Calculated properties

RhNiMo$_2$Ti$_4$ (P4/mmm) / RPA@r2SCAN / excess enthalpy over a mechanical mixture of Fm$\bar{3}$m Ti$_2$MoNi and Fm$\bar{3}$m Ti$_2$MoRh -17.64 meV per atom